Simulation summary

crystal & space group & system & functional & result \\
\hline
In$_2$PtSc & Cmcm & - & r2SCAN+SOC & density of states within about 0.4 eV of the Fermi level 0.409 states/eV per atom \\
Nb$_2$PdS$_6$ & C2/m & W dopant on a Nb site, substitution level 1/6 & r2SCAN+D3(BJ) & lattice constant a 11.84 Å; lattice constant b 3.258 Å; lattice constant c 9.894 Å; mean distance from the doped site to its 7 nearest neighbours 2.452 Å; change in volume per atom -0.755 % \\